Simulation summary

DFT-r2SCAN run on rhombohedral B6Ir12Sr (space group No. 166) finished: avg. Im ε_inter for λ from 800 to 2500 nm = 37
DFT-r2SCAN run on trigonal CTa2 (space group No. 162) finished: avg. Im ε_inter for λ from 800 to 2500 nm = 30
DFT-r2SCAN run on orthorhombic Ag6Au6Sr (space group No. 71) finished: avg. Im ε_inter for λ from 800 to 2500 nm = 36
DFT-r2SCAN run on tetragonal Ag9Al2Mg (space group No. 123) finished: avg. Im ε_inter for λ from 800 to 2500 nm = 19
DFT-r2SCAN run on Mg2Rh5B2Sb (space group P4/mbm) finished: avg. Im ε_inter for λ from 800 to 2500 nm = 32
DFT-r2SCAN run on orthorhombic Rh2RuY5 (space group No. 55) finished: avg. Im ε_inter for λ from 800 to 2500 nm = 36
DFT-r2SCAN run on tetragonal AuHf2Zn2 (space group No. 127) finished: avg. Im ε_inter for λ from 800 to 2500 nm = 26
DFT-r2SCAN run on ScZrCSe (space group P-3m1) finished: avg. Im ε_inter for λ from 800 to 2500 nm = 16
DFT-r2SCAN run on hexagonal Co3GaZr2 (space group No. 194) finished: avg. Im ε_inter for λ from 800 to 2500 nm = 52
DFT-r2SCAN run on trigonal B2BiCa3Pd9 (space group No. 164) finished: avg. Im ε_inter for λ from 800 to 2500 nm = 44
DFT-r2SCAN run on tetragonal Ca3Ga2Zn (space group No. 123) finished: avg. Im ε_inter for λ from 800 to 2500 nm = 22
DFT-r2SCAN run on Ti4In3 (space group P6/mmm) finished: avg. Im ε_inter for λ from 800 to 2500 nm = 42
DFT-r2SCAN run on Nb2Ni2Sn (space group Cmmm) finished: avg. Im ε_inter for λ from 800 to 2500 nm = 34
DFT-r2SCAN run on orthorhombic SiSnSr2 (space group No. 38) finished: avg. Im ε_inter for λ from 800 to 2500 nm = 6.8
DFT-r2SCAN run on orthorhombic B3C4Sc4 (space group No. 65) finished: avg. Im ε_inter for λ from 800 to 2500 nm = 13
DFT-r2SCAN run on tetragonal GeTiY (space group No. 129) finished: avg. Im ε_inter for λ from 800 to 2500 nm = 17